First-principles data

At the HSE level, a substitutional arsenic impurity at the bismuth site (As_{Bi}) in BiSbTe3 (P2/m) (ordered alloy) shows a distance from the As atom to its nearest neighbour, Te (charge 0) of 2.72 Å and a displacement of the As atom from the lattice site (charge 0) of 0.04 Å.